PBEsol gives As substituting for Te in Zn3S2Te in P63mc (1 in 6) (remark: doubtful) a net spin moment of the cell of 0.218 μB and a largest spin moment on one atom of 0.043 μB.